Computed values

WC gives TaAgCo2 (P4/mmm, no. 123) (at the lattice parameters of TaAgAl2) an electronic density of states near the Fermi level (within about 0.2 eV) of 0.974 states/eV per atom and a mean Fermi speed of 3.771 10⁵ m/s. DFT-LDA predicts that beta1-Cu3Al (uniaxial strain ε = -0.75% along [111]) has an electronic density of states near the Fermi level (within about 0.2 eV) of 0.265 states/eV per atom and a mean Fermi speed of 11.83 10⁵ m/s. vdW-DF3-opt1 gives CoNiB2 (Pmn21) an electronic density of states near the Fermi level (within about 0.2 eV) of 0.449 states/eV per atom. GGA-PBEsol predicts that Ni2ZnGe (P4/mmm) has an electronic density of states near the Fermi level (within about 0.2 eV) of 0.457 states/eV per atom, a mean Fermi speed of 5.671 10⁵ m/s, a polycrystalline shear modulus in the Voigt-Reuss-Hill approximation of 41.39 GPa, an E_Hill of 115.2 GPa, a stiffness matrix element C11 of 274.2 GPa and a stiffness matrix element C12 of 85.78 GPa. r²SCAN gives B19 MoRh (shear strain of +4.5% between the [100] and [001] directions) an electronic density of states near the Fermi level (within about 0.2 eV) of 0.718 states/eV per atom, a mean Fermi speed of 5.151 10⁵ m/s, a strain energy Es of 9.832 meV per atom and a shear stress σs of 5.110 GPa. r2SCAN+SOC predicts that HfGa2Al (I4/mmm, no. 139) has an electronic density of states near the Fermi level (within about 0.2 eV) of 0.265 states/eV per atom and a mean Fermi speed of 7.633 10⁵ m/s. LDA (VWN) gives SrCaPt3Zn (R3m, no. 160) an electronic density of states near the Fermi level (within about 0.2 eV) of 0.297 states/eV per atom. r2SCAN+SOC predicts that D03-ordered Fe3Al ((111) in-plane biaxial strain of +2.4%) has an electronic density of states near the Fermi level (within about 0.2 eV) of 0.773 states/eV per atom, a largest local magnetic moment (spin contribution) of 2.650 μ_B and a magnitude of the largest atomic orbital magnetic moment of 0.071 μ_B. In experiments on unstrained Fe3Al (D03, Fm-3m), the ordered moment is 2.14 μB (for Fe, the other Fe site, not Fe1).